Computed values

Calculations on N on O's site in amorphous InGaZnO4 (cooled at 3 K/ps) (charge 0, with N bonded to Zn at 1.94 Å, Ga at 2.02 Å, In at 2.16 Å, In at 2.48 Å) with r²SCAN (remark: a learned potential made the glass) yield a Bader charge of that N of -1.20 e.